DFT results

Compound & Case & Functional & Remark & Height above the adsorbate-free surface's top heavy atom [Å] \\
\hline
TiO$_{2}$(101) (anatase, clean surface) & F atom (in C4F6; bonded to C; F-C 1.30 Å) of reacted hexafluorobutadiene (rearranged), 0.86 nm⁻² coverage & r²SCAN+rVV10 & other products may be lower & 3.0 \\
a-SiO$_{2}$ functionalized with OH at 4.1 groups/nm² & O atom (in C12H28HfO4; bonded to C and Hf; O-C 1.41 Å, O-Hf 1.93 Å; one of 2 alike) of reacted Hf(OiPr)4 (split into C9H21HfO3 (on O) and C3H7O (on Si)), 0.34 nm⁻² coverage & r²SCAN+rVV10 & one small patch, and a learned potential made the glass; the surface is metastable, as it has a lower form; other products may be lower & 2.3 \\
bare β-Si3N4(0001) & Cl atom (bonded to Ta; Cl-Ta 2.30 Å) of intact adsorbed TaCl5, coverage 0.67 per nm² & r²SCAN+rVV10 & the surface is metastable, as it has a lower form; partly dissociated, with a bond stretched by over 18% & 3.9 \\
bare Al(111) surface & F atom (bonded to Mo; F-Mo 1.85 Å) of intact adsorbed MoF6, 0.91 nm⁻² coverage & r²SCAN+rVV10 & at best metastable, as a reacted form is lower & 4.0 \\
clean ($\bar{1}$11) face of ZrO$_{2}$ in the monoclinic phase & Cl atom (bonded to Mo; Cl-Mo 2.28 Å) of intact adsorbed MoOCl4, 0.75 nm⁻² coverage & r²SCAN+rVV10 & partly dissociated, with a bond stretched by over 18% & 2.5 \\
hydroxylated m-HfO$_{2}$($\bar{1}$11) termination (per nm²: 2.3 terminal OH, 2.3 μ-OH, 2.3 H$_{2}$O) & Mo atom (bonded to 2 O and 2 Cl, and to 2 O of the surface) of intact adsorbed MoO2Cl2, 0.76 nm⁻² coverage & r²SCAN+rVV10 & a bond of the surface opens & 0.7 \\